Simulation summary

Crystal & System & Method & Remark & Result \\
\hline
a-HfO2/a-In3GaZn2O8 interface with a nearby oxygen vacancy & 2.9 Å deep in the a-In3GaZn2O8 layer measured from interface 1, bonded to 2 Ga and 2 In & HISS & one site in one model; a metastable level in HSE06; the glass itself may hold the carrier; a charge may be bound only by the small cell; the same calculation in HSE06 missed its lab check & (+1/0) charge transition level above the VBM of amorphous In3GaZn2O8 2.92 eV \\
a-Al2O3/a-In3GaZn2O8 interface with a nearby oxygen vacancy & layer: amorphous In3GaZn2O8, distance from interface 2: 2.8 Å, bonded atoms: 1 Ga + 1 In + 1 Zn & TASK & one site in one model; the glass itself may hold the carrier; includes a wider rearrangement of the stack; not converged with the cell's size; a lower structure may be missing; the same calculation in HSE06 missed its lab check & (+2/0) charge transition level above the VBM of amorphous In3GaZn2O8 1.90 eV \\